Computed values

crystal; system; functional; remark; Hf 4f7/2 core-level shift with respect to the substrate line [eV]; Hf 4f7/2 CLS in the initial-state approximation, relative to the substrate peak [eV]; ΔBE_final(Hf 4f7/2) vs. substrate peak [eV]
hydroxylated monoclinic HfO2(-111), with 2.3 terminal OH and 2.3 bridging OH per nm²; "surface Hf atom (bonded to 6 O, and to Br of the adsorbate; 1.6 Å below the adsorbate-free surface's top heavy atom; one of 3 alike) beside reacted SiBr4 (split into Br3Si (on Hf and O) and Br (on Hf)), coverage 0.76 per nm²"; r²SCAN ΔSCF on r²SCAN+rVV10 geometries; "its lab check passed, but had no case like this; other products may be lower; less sure for a transition metal in a compound"; 0.28; 0.24; 0.04